CsKPdC2 in P3m1 by MACE-MPA-0 (machine-learned potential) → ΔE_f 0.0 eV atom⁻¹
RhBiS in P213 by LDA → calculated minimum direct energy gap 0.818 eV
Pd3Cu2Ag in P-3m1 by r2SCAN → N(E) within ~0.4 eV of E_F 0.922 states/eV per atom, ω_max(Γ) of the simulation cell 227.1 cm^-1, energy relative to the composition-weighted average of PdCu and PdAg in their Pm-3m forms 39.98 meV per atom
LaAuSn in P63mc, +2% biaxial strain in the (0001) plane by OFR2 → calculated E_g 0.0 eV
VWCu2 in Cmmm, on the lattice of VWIr2 by PBEsol → calculated E_g 0.0 eV
PbGe4S2Se3 in R3m by r2SCAN (remark: without LO-TO splitting) → highest phonon wavenumber at q = 0 (without LO–TO splitting) 257 cm^-1
GaAlBSb3 in Imm2 by MN15-L (remark: doubtful: the gap is so narrow that the bands may be inverted) → electron band mass 0.14 m_0
Mg2AsN3 in Cmc21 by r2SCAN → calculated E_g 3.3 eV
HfRuI6 in P-31m, +1.5% biaxial strain in the (0001) plane, other dimensions held by rVV10 (remark: without LO-TO splitting) → highest phonon wavenumber at q = 0 (without LO–TO splitting) 186 cm^-1
LaZr2Ir2 in I4/mmm, at 2 GPa by PBEsol → softest optical mode frequency at q = 0 (negative if unstable) 78.93 cm^-1
ordered LiBeP0.5As0.5 in P4mm by PBEsol → elastic stiffness coefficient c13 22.90 GPa, elastic stiffness coefficient c33 107.9 GPa, elastic stiffness coefficient c44 39.11 GPa, Poisson's ratio (Hill) 0.224, polycrystalline longitudinal elastic wave velocity v_l 6.366 km/s, polycrystalline transverse sound velocity 3.797 km/s
ordered TlCd0.5Zn0.5F3 in P4/mmm by optB88-vdW (remark: without LO-TO splitting) → highest phonon wavenumber at q = 0 (without LO–TO splitting) 505 cm^-1
ordered Ni2Ge0.5Si0.5 in P4/mmm by PBEsol → N(E) within ~0.2 eV of E_F 0.364 states/eV per atom
InAl5As3Sb3 in P3m1 by HSE06 (remark: without LO-TO splitting) → highest phonon wavenumber at q = 0 (without LO–TO splitting) 375 cm^-1
PtCl3I in C2/m by rev-vdW-DF2 → atomic volume 25 Å³ per atom
Zr3Ti2Zn in P4/mmm by PET-OMAD-S (machine-learned potential) → atomic volume 19 Å³ per atom